| compound | space group | case | theory | remark | result |
|---|---|---|---|---|---|
| NbAs | I41md | free-standing 0.96 nm diameter [110] nanowire, 20 atoms per repeat, as Nb10As10 | PBEsol + non-self-consistent spin-orbit coupling on rescaled r²SCAN geometries | partly reconstructed from the ideal cut | g(EF), electronic density of states per atom at the Fermi level 0.648 states/(eV atom) |
| Rh | Fm-3m | free-standing 0.76 nm thick (100) film, 4 atomic layers, with 6.9 O atoms/nm² adsorbed in an ordered layer on the top face | RPBE on rescaled r²SCAN geometries | - | density of states at the Fermi energy per conductor atom 1.85 states/(eV atom) |
| MoSi2 | #139 | boron atoms randomly occupying silicon lattice sites, concentration 9% on the silicon sublattice, 5.8 per 100 sites overall | LDA on PBEsol geometries | - | g(EF), electronic density of states per atom at the Fermi level 0.28 states/(eV atom) |
| AlIr | #221 | freestanding 0.21 nm (110) film, thickness of 1 atomic plane | RPBE on rescaled r²SCAN geometries | - | g(EF), electronic density of states per atom at the Fermi level 1.05 states/(eV atom) |
| Ta | #229 | silicon atoms randomly occupying tantalum lattice sites, 6.0 defects per 100 lattice sites | LDA on PBEsol geometries | - | g(EF), electronic density of states per atom at the Fermi level 1.1 states/(eV atom) |
| Al | Fm-3m | free-standing 0.75 nm diameter [111] nanowire, 19 atoms per repeat | PBEsol on rescaled r²SCAN geometries | - | g(EF), electronic density of states per atom at the Fermi level 0.395 states/(eV atom) |
| CoSi2 | Fm-3m | free-standing 1.2 nm diameter [100] nanowire, 48 atoms per repeat, as Co16Si32 | r2SCAN | magnetic here, unlike the bulk, perhaps spuriously; functionals differ widely on its moments; its moments gain little, and may vanish with more k-points | g(EF), electronic density of states per atom at the Fermi level 0.257 states/(eV atom) |
| AlRh | #221 | freestanding 1.47 nm (110) film, 7 ML thick | PBEsol on rescaled r²SCAN geometries | - | g(EF), electronic density of states per atom at the Fermi level 0.273 states/(eV atom) |
| AlCu3 | #59 | freestanding 0.21 nm (100) film, a < b, 1 atomic layer thick | PBEsol on rescaled r²SCAN geometries | - | g(EF), electronic density of states per atom at the Fermi level 0.460 states/(eV atom) |
| non-crystalline TiC | - | prepared by the melt-quenching technique | LDA on PBEsol geometries | some light atoms bonded to each other; not fully relaxed; a learned potential made the glass | total DOS per atom at the Fermi energy 0.44 states/(eV atom); energy above the Fm-3m crystal 0.487 eV/atom |
| AlNi | #221 | freestanding 0.41 nm (111) film, 5 atomic layers, symmetric Al termination | r2SCAN | - | g(EF), electronic density of states per atom at the Fermi level 0.326 states/(eV atom) |
| Mo | Im-3m | free-standing 1.04 nm diameter [110] nanowire, 24 atoms per repeat | r2SCAN | magnetic here, unlike the bulk, perhaps spuriously | g(EF), electronic density of states per atom at the Fermi level 0.744 states/(eV atom) |
| Os | #194 | freestanding 4.97 nm (0001) film, 23 ML thick | PBEsol on rescaled r²SCAN geometries | - | g(EF), electronic density of states per atom at the Fermi level 0.675 states/(eV atom) |
| NiSi2 | #225 | freestanding 3.11 nm (111) film, 30-atomic-layer slab, Si-terminated on both sides, unrelaxed spacing of 0.78 Å to the subsurface Ni layer | RPBE on rescaled r²SCAN geometries | - | g(EF), electronic density of states per atom at the Fermi level 0.300 states/(eV atom) |
| AlCo | #221 | freestanding 0.8 nm (110) film, 4 ML thick | PBEsol | - | g(EF), electronic density of states per atom at the Fermi level 0.711 states/(eV atom) |
| MoP | P-6m2 | free-standing 1.11 nm thick (0001) film, 7 atomic layers, both faces Mo-terminated, with 5.5 N atoms/nm² adsorbed in an ordered layer on the top face | r2SCAN | - | density of states at the Fermi energy per conductor atom 0.642 states/(eV atom) |
| non-crystalline Ti36W54N10 | - | prepared by the melt-quenching technique | PBEsol | its elements have begun to separate, so it may depend on the cell's size; a learned potential made the glass | total DOS per atom at the Fermi energy 0.85 states/(eV atom) |
| Cu | Fm-3m | randomly placed Al atoms on Cu sites, 2.9 per 100 lattice sites | LDA on PBEsol geometries | - | g(EF), electronic density of states per atom at the Fermi level 0.29 states/(eV atom) |
| non-crystalline Ta36Al54N10 | - | prepared by the melt-quenching technique | LDA on PBEsol geometries | a learned potential made the glass | total DOS per atom at the Fermi energy 0.46 states/(eV atom) |
| NTi | #225 | free-standing [100] nanowire (d = 0.59 nm), modeled as a periodic Ti6N6 cell of 12 atoms | PBEsol on rescaled r²SCAN geometries | - | g(EF), electronic density of states per atom at the Fermi level 0.465 states/(eV atom) |
| NiSi | #62 | freestanding 1.17 nm (010) film, 7 atomic layers thick, top surface covered by an ordered oxygen overlayer at 3.5 atoms nm⁻² | PBEsol on rescaled r²SCAN geometries | - | density of states at the Fermi energy per conductor atom 0.351 states/(eV atom) |
| AlRu | #221 | freestanding 0.78 nm (111) film, 9 atomic layers, Al-terminated on both sides, ordered Cl adlayer of 6.5 atoms/nm² on the top surface | PBEsol on rescaled r²SCAN geometries | - | density of states at the Fermi energy per conductor atom 0.558 states/(eV atom) |
| HfSi | #62 | hafnium atoms randomly occupying silicon lattice sites, concentration 12% on the silicon sublattice, 6.2 per 100 sites overall | PBEsol | - | g(EF), electronic density of states per atom at the Fermi level 0.49 states/(eV atom) |
| ZrSi | Cmcm | antisite disorder, long-range order parameter 0.75, where 1 is ordered and 0 random | r²SCAN on PBEsol geometries | the lattice partly rebuilt itself on relaxing; a cell changed shape, which a film might not allow | g(EF), electronic density of states per atom at the Fermi level 0.47 states/(eV atom); total energy per atom referenced to the perfect lattice 0.368 eV atom⁻¹ |
| CoSi | #198 | freestanding 1.24 nm (110) film, 24 atomic planes, top and bottom surfaces Si-terminated, each truncated 0.58 Å outside the adjacent Co/Si plane | RPBE on rescaled r²SCAN geometries | functionals differ widely on its moments | g(EF), electronic density of states per atom at the Fermi level 0.601 states/(eV atom) |
| NbP | #109 | free-standing [100] nanowire (d = 0.49 nm), modeled as a periodic Nb2P2 cell of 4 atoms | r2SCAN | - | smeared DOS at EF (Fermi level inside the gap) 0.0110 states/(eV atom) |
| AlMo3 | #223 | randomly distributed Mo vacancies, concentration 4% on the molybdenum sublattice, 3.1 per 100 sites overall | LDA on PBEsol geometries | - | g(EF), electronic density of states per atom at the Fermi level 0.45 states/(eV atom) |
| Al8Mo3 | C2/m | randomly placed Al atoms on Mo sites, 6.1 per 100 lattice sites, or 22% of the Mo sites | r²SCAN on PBEsol geometries | - | g(EF), electronic density of states per atom at the Fermi level 0.29 states/(eV atom) |
| CTa | #225 | titanium atoms randomly occupying tantalum lattice sites, concentration 24% on the tantalum sublattice, 12.0 per 100 sites overall | r²SCAN on PBEsol geometries | - | g(EF), electronic density of states per atom at the Fermi level 0.28 states/(eV atom) |
| Al3Sc | #221 | freestanding 0.61 nm (100) film, 3 atomic layers, Al-terminated on both sides, ordered N adlayer of 6 atoms/nm² on the top surface | RPBE on rescaled r²SCAN geometries | - | density of states at the Fermi energy per conductor atom 0.436 states/(eV atom) |
| Au | #225 | free-standing [110] nanowire (d = 1.52 nm), periodic cell containing 30 atoms | r2SCAN | - | g(EF), electronic density of states per atom at the Fermi level 0.291 states/(eV atom) |
| Ru | #194 | freestanding 0.47 nm (10-10) film, 4-atomic-layer slab, Ru-terminated on both sides with an unrelaxed first interlayer spacing of 0.78 Å | r2SCAN | - | g(EF), electronic density of states per atom at the Fermi level 1.36 states/(eV atom) |